Task: estimate the PET-OMAD-S (machine-learned potential) result for intermetallic Ir2Pd [I4/mmm] (-2% uniaxial strain along [001]).
Answer: E(ε) − E(0) 5.477 meV per atom and uniaxial normal stress (compression negative) -6.179 GPa

Q: What does PBEsol+D3 give for the strontium magnesium selenide SrMgSe2 [R-3m] (-0.75% biaxial strain in the (0001) plane)?
A: The E(ε) − E(0) is 0.889 meV per atom and the average in-plane stress (tensile positive) is -0.794 GPa.

Q: What does PET-OMat-S (machine-learned potential) give for Ge3Si3N8 [R3] (-2.4% biaxial strain in the (10-10) plane)?
A: The E(ε) − E(0) is 17.19 meV per atom and the average in-plane stress (tensile positive) is -10.96 GPa.

Task: estimate the DFT-PBEsol result for Cs6OCl4 [R-3c] (+1% uniaxial strain along [0001]).
Answer: E(ε) − E(0) 0.262 meV per atom and uniaxial normal stress (compression negative) 0.227 GPa

Task: estimate the PET-OMat-S (machine-learned potential) result for FeO [Fm-3m] (+2% biaxial strain in the (001) plane, other dimensions held).
Answer: E(ε) − E(0) 5.994 meV per atom and average in-plane stress (tensile positive) 4.231 GPa

Q: What does DFT-PBE give for the indium gallium oxide In3GaO6 [R3] (+1.2% uniaxial strain along [0001])?
A: The E(ε) − E(0) is 0.778 meV per atom and the uniaxial normal stress (compression negative) is 2.055 GPa.

Task: estimate the SevenNet-l3i5 (machine-learned potential) result for monoclinic Nb6C5 (+2.4% biaxial strain in the (001) plane, other dimensions held).
Answer: E(ε) − E(0) 21.68 meV per atom and average in-plane stress (tensile positive) 11.13 GPa

Task: estimate the PET-OMAD-S (machine-learned potential) result for the niobium phosphide NbP [I41md] (-1% uniaxial strain along [110]).
Answer: E(ε) − E(0) 1.699 meV per atom and uniaxial normal stress (compression negative) -3.418 GPa

Q: What does DFT-PBEsol give for wurtzite ZnS [P63mc] (-2.4% biaxial strain in the (0001) plane, other dimensions held)?
A: The E(ε) − E(0) is 14.30 meV per atom and the average in-plane stress (tensile positive) is -4.951 GPa.

Q: What does SevenNet-0 (machine-learned potential) give for an isolated sheet of Sb2Se2Te (-3% biaxial strain in its plane)?
A: The E(ε) − E(0) is 9.208 meV per atom and the mean normal membrane stress (tension positive) is -1.662 N/m.

Task: estimate the MACE-MPA-0 (machine-learned potential) result for the vanadium nickel silicide VNiSi [F-43m] (+1.5% biaxial strain in the (111) plane).
Answer: E(ε) − E(0) 5.324 meV per atom and average in-plane stress (tensile positive) 4.088 GPa

Task: estimate the DFT-PBE result for tetragonal BaTiO3 (-1% uniaxial strain along [001]).
Answer: E(ε) − E(0) 0.308 meV per atom and uniaxial normal stress (compression negative) -0.565 GPa

Q: What does MACE-MPA-0+D3(BJ) (machine-learned potential) give for Sc3GaN4 [R-3m] (-2.4% biaxial strain in the (0001) plane)?
A: The E(ε) − E(0) is 21.07 meV per atom and the average in-plane stress (tensile positive) is -13.71 GPa.

Q: What does DFT-PBE give for the magnesium cadmium zinc oxide MgCdZn2O4 [Pm] (+1% biaxial strain in the (100) plane)?
A: The E(ε) − E(0) is 0.642 meV per atom and the average in-plane stress (tensile positive) is 0.803 GPa.

Task: estimate the LAK result for an isolated sheet of GeS (+2% biaxial strain in its plane) (remark: doubtful: it relaxed to a cell whose proportions differ from the given one's by over 8%).
Answer: E(ε) − E(0) 4.673 meV per atom and mean normal membrane stress (tension positive) 0.846 N/m

Task: estimate the PBE+U result for the zinc oxide ZnO (-0.8% uniaxial strain along [1-100]).
Answer: E(ε) − E(0) 0.391 meV per atom and uniaxial normal stress (compression negative) -1.067 GPa